Computed values

formula, case, functional, "lattice contribution to the thermal conductivity at 600 K, maximum over all directions (Boltzmann transport, HSE06) [W/(m K)]", "isotopically pure mean κL at 600 K (HSE06, BTE) [W/(m K)]", "proportion of heat-carrying phonon scattering due to 4-phonon interactions at 600 K (Peierls-Boltzmann equation, HSE06 hybrid functional) [%]", "MFP below which phonons contribute 50% of κ_lat at 600 K (HSE06, BTE) [nm]", "a-axis lattice thermal conductivity at 600 K (BTE, HSE06) [W/(m K)]", HSE06 phonon thermal conductivity in the b direction at 600 K from Boltzmann transport theory [W/(m K)]
rock salt YbO, temperature: 600, HSE06, 5.17, 5.20, 28.0, 13.6, 5.17, 5.17
kyanite (Al2SiO5), temperature: 600, HSE06, 11.72, 10.17, 4.6, 31.3, 9.29, 10.66